Simulation summary

AgFeSe2 (P-4m2)
functional: r2SCAN+rVV10
electron effective mass: 2.29 m_e

Ba2BiLaO6 (C2/m)
functional: HSE06, of the electrons alone, at long wavelengths
birefringence: 0.020
RI: 2.030

MgSeO4 (Cmmm)
functional: HSE06
calculated minimum direct energy gap: 1.84 eV

Zr3In (Pm-3m)
functional: PBEsol
clean-limit coherence length: 1919 nm
λ⟨ω²⟩: 103 meV²
λL (clean limit): 61 nm
logarithmic average phonon frequency ω_log: 14.8 meV

GePbS3 (Pnma)
functional: HSE06
calculated minimum direct energy gap: 1.21 eV
expt.: GePbS3 (monoclinic, P21/c): band gap 2.4 eV

Ba2HfO6Pb (R-3)
functional: PBEsol
formation enthalpy: -2.60 eV per atom

HInSSi (P21/m)
functional: r2SCAN+rVV10
remark: or more
highest hole effective mass in any crystal direction: 50 m_e

AlBr3CaTe (P3m1)
functional: HSE06
calculated Eg: 3.50 eV

Ba3I5Cl (Amm2)
functional: r2SCAN+rVV10
magnetization M: 0.00 μB per atom

In2MgPd2 (P-3m1)
functional: r2SCAN
magnetization M: 0.00 μB per atom

As2Co2K (I4/mmm)
functional: linear response in PBEsol
λep: 0.22

PSeY2 (P4/mmm)
functional: r2SCAN
magnetization M: 0.00 μB per atom

ClHMg (P4/nmm)
functional: r2SCAN
formation enthalpy: -1.09 eV per atom

PdTh2Te6 (C2/m)
functional: r2SCAN+rVV10
spin polarization P of the electric current (P < 0 for minority spin): 0.0 %
rms group velocity of electrons at the Fermi energy: 4.35 10⁵ m/s
lowest intraband plasma frequency over all polarization directions: 0.65 eV
ρλ product: 42.0 10⁻¹⁶ Ω m²
resistivity times electron mean free path along the axis where the product is smallest: 16.5 10⁻¹⁶ Ω m²
product of bulk resistivity and mean free path along the least favourable axis: 259.1 10⁻¹⁶ Ω m²

As4GeSnZn2 (I-4)
functional: r2SCAN
calculated Kane energy parameter of the lowest vertical band-to-band transition: 14.69 eV
calculated offset of the absorption edge above Eg: 0.19 eV

Se4Y5 (I4/m)
functional: PBEsol
formation enthalpy: -1.63 eV per atom